Calculated properties

| Formula | Space group | Case | Theory | Maximum host-atom displacement Δr_max [Å] |
|---|---|---|---|---|
| Ge3Si3N8 | R3 | neutral Si interstitial, 28-atom cell | GGA-PBEsol | 1.365 |
| thortveitite-type In2Ge2O7 | C2/m | neutral Ge interstitial, 33-atom cell | GGA-PBE | 0.812 |
| Rb2Ca2AsSb | P4mm | neutral Rb interstitial, under +1.5% of biaxial strain in the (001) plane, 24-atom cell | GGA-PBEsol | 0.656 |
| Ba4As3 | I-43d | neutral O interstitial, 28-atom cell | GGA-PBEsol | 0.491 |